Calculated properties

Calculations on ScCo3B2 in P6/mmm with r2SCAN yield a theoretical density of 6.67 g/cm³, an E_compound − E_competing phases of 7 meV/atom, an energy of cohesion of 5.56 eV per atom and a DOS at EF of 0.33 per eV per atom.
Calculations on the Ca3As2S6(001) surface in P-1 (against: CdTe) with r²SCAN+rVV10 yield a semilocal ionization energy of 5.80 eV and a χ (semilocal DFT) of 3.53 eV.
Calculations on Li2SrAl2O2N2 in P4_2/m with r2SCAN yield a magnetization M of 0.00 Bohr magnetons per atom.
Calculations on TiWPd6 in P63/mmc with r2SCAN yield a theoretical density of 12.19 g/cm³, an E_compound − E_competing phases of 95 meV/atom, an energy of cohesion of 4.95 eV per atom and a DOS at EF of 0.70 per eV per atom.
Calculations on V6Ni16Si7 G-phase (compare: elements) with PBEsol yield a V0 (PBEsol) of 11.25 Å^3/atom, a PBEsol formation energy of -0.522 eV per atom and a highest PBEsol on-site magnetic moment of 0.83 μB.
Calculations on MgTa2F12 in R-3 with r2SCAN yield a bulk elastic modulus of 17 GPa.
Calculations on ScAl3O6 in R3 with HSE06 yield a magnetization M of 0.00 Bohr magnetons per atom.
Calculations on ordered Cd0.75Zn0.25O in R-3m with r²SCAN+rVV10 yield a theoretical density of 8.05 g/cm³, an E_compound − E_competing phases of 50 meV/atom and an energy of cohesion of 3.48 eV per atom.
Calculations on the lanthanum nickel dicarbide(211) surface in Amm2 (spin-paired calculation) with r2SCAN yield a surface formation energy of 1.44 J/m2.
Calculations on AgAuScInO4 in R3m with the study of doping limits (r²SCAN+rVV10, against HSE06's band edges) yield a p-type doping limit relative to the valence band maximum of -0.78 eV and a CBM energy minus n-type Fermi-level pinning energy of 0.22 eV.
Calculations on Ba2Pa2O7 in Fd-3m with r2SCAN yield a magnetization M of 0.00 Bohr magnetons per atom.
Calculations on the (10-12) surface of Nb2S in P63/mmc with r²SCAN+D4 (remark: perhaps lowered by a distortion) yield a surface formation energy of 1.63 J/m2.